First-principles data

Crystal & Space group & Functional & Result \\
\hline
Li2CrO2F & P63/mmc & r2SCAN+U & crystallographic density D$_x$ 3.76 g/cm³; E$_{compound}$ − E$_{competing}$ phases 22 meV atom⁻¹ \\
B2P2O7F2 & P1 & r²SCAN & crystallographic density D$_x$ 2.58 g/cm³; atomization energy per atom 5.67 eV atom⁻¹ \\
C$_2$N$_2$Se$_2$Zn & P2$_1$2$_1$2$_1$, no. 19 & r²SCAN & crystallographic density D$_x$ 2.74 g/cm³; E$_{compound}$ − E$_{competing}$ phases 374 meV atom⁻¹; atomization energy per atom 4.35 eV atom⁻¹ \\
BaCdHIn & P4/nmm, no. 129 & rev-vdW-DF2 & crystallographic density D$_x$ 6.04 g/cm³; Fermi-level density of states 0.438 per eV per atom \\